Simulation summary

Formula	Space group	System	Theory	Remark	Result
Ta6AlGe	Pm-3	-	TM	-	density of states within about 0.4 eV of the Fermi level 1.057 states/eV per atom
tetragonal Y3Pt12Sn	P4/mmm	neutral native Sn interstitial (Sn_i), 32-atom supercell, elemental reference states	r2SCAN	doubtful	formation energy 2.62 eV